Crystal & Space group & Case & Theory & Result \\
\hline
potassium trichloride & R-3m & - & LDA & formation energy -1.2 eV per atom \\
Ca2PbBr6 & C2/m & +1.2% biaxial strain in the (001) plane & rVV10 & volume 34 Å³ per atom \\